DFT results

Task: estimate the HSE06-D3(BJ)//r2SCAN+rVV10 result for the reaction [C5H9O2]* + Mo(CO)6 → [C5H9O2]Mo(CO)5* + CO at a full inhibitor layer of pivalic acid (bound by tBuCOOH + NH2* → C5H9O2* + NH3; 3.4 per nm²) on amorphous Si3N4, surface groups: 4.3 NH2/nm² + 4.3 NH/nm² (1.16 nm² supercell) (remark: not checked against measurements; from a constrained structure, not a true saddle; its edge-sharing tetrahedra may be unusually reactive; one patch of a glass that a learned potential made; the slab has a lower form).
Answer: TS energy relative to separated reactants 1.44 eV and reaction barrier from the adsorbed state 1.83 eV

Q: What does r2SCAN+rVV10 give for the reaction Ru(cymene)(chd) → C16H21Ru* + H* (by C-H scission; Ru(cymene)(chd) = (1,3-cyclohexadiene)(p-cymene)ruthenium) at a full inhibitor layer of bis(dimethylamino)dimethylsilane (bound by SiMe2(NMe2)2 → SiC6H17N2* + ½ H2; 1.9 per nm²), less one molecule per cell, on clean ruthenium (0001) surface (1.57 nm² supercell) (remark: not checked against measurements; the top may be a constrained point on the way into the layer)?
A: The TS energy relative to separated reactants is -0.37 eV and the transition-state destabilization by the inhibitor (positive if raised), inhibited minus uninhibited surface at their respective best sites is 2.00 eV.